DFT results

[rev-vdW-DF2] the reaction CH3C(O)2CHC(CH3)O* → acac* + O* on Rh(211), acac: acetylacetonate: C-O bond length in the transition state (breaking bond) = 1.85 angstrom, absolute value of the transition-state imaginary frequency, frozen slab = 264 cm⁻¹, q_ads(TS), net Bader charge = -1.27 e, change in forward activation energy on including zero-point energy = -0.04 eV
[rev-vdW-DF2] CH3O* dissociation to CH3* + O* at the (10-15) surface of ruthenium: C-O bond length in the transition state (breaking bond) = 1.87 angstrom, absolute value of the transition-state imaginary frequency, frozen slab = 661 cm⁻¹, q_ads(TS), net Bader charge = -0.58 e, change in forward activation energy on including zero-point energy = -0.11 eV